{"compound": "gaseous TaCl3(OiPr)2⁻", "system": "doublet, anion of: trichlorodiisopropoxotantalum", "method": "ωB97X-D3(BJ)", "energy of zero-point vibrations [eV]": 5.451}